Computed values

compound	case	theory	remark	std. dev. over samples of E<sub>f</sub> at the most stable site, charge +1 [eV]	sample-to-sample spread (1σ) in the formation energy at the most stable site for charge -1, taking only the hydride form for charge -1 [eV]
H interstitial in amorphous In-Sn-O (In:Sn = 9:1)	Fermi level at the conduction band minimum, against ½H2	HSE	a learned potential made the glass; not checked against measurements	0.20	0.18